Task: estimate the r²SCAN with HSE06's shift result for a-Ge31Sb11S58 (remark: a learned potential made the glass).
Answer: n (λ = 1550 nm) 2.602